Calculated properties

Q: What does MS1 give for In7P3Bi2Sb2 [R3m]?
A: The theoretical electronic band gap is 0.00 eV.

Q: What does r²SCAN give for rhombohedral Sn2Ge5Si [R3m] (remark: without LO-TO splitting)?
A: The highest optical phonon frequency at Γ is 348 1/cm.